compound & space group & functional & remark & alloy formation enthalpy from the Pm-3m parent compounds Sr₃CaO₄ and Ba₃CaO₄ [meV/atom] \\
\hline
barium strontium calcium oxide (Ba₂SrCaO₄) & P4/mmm, #123 & rSCAN & doubtful: the cell and its end members may not have kept one structure & 32.19 \\
barium strontium calcium oxide (BaSr₂CaO₄) & P4/mmm, #123 & HSE12 & doubtful: it includes the strain energy of another functional's geometry & 32.98 \\